Crystal & System & Theory & Remark & Decadic logarithm of the barrier-crossing frequency per vacant site in s⁻¹ from the gas at 1 Torr and 25 °C & Decadic logarithm of the barrier-crossing frequency per vacant site in s⁻¹ from the gas at 1 Torr and 250 °C & Decadic logarithm of the barrier-crossing frequency per vacant site in s⁻¹ from the gas at 1 Torr and 600 °C \\
\hline
hydrogen-terminated silicon (110) with one Si-H bond per top-layer atom & etch step (*Si)(*SiH)2SiCl + HCl(g) → (*Si)(*SiH)SiCl2 + *SiH2 (HCl breaking the Si-Si chain bond), 1.25 nm² slab model & transition-state theory on RPBE//r²SCAN+rVV10 & r2SCAN+rVV10 missed its lab check on barriers & -35.1 & -18.7 & -9.8 \\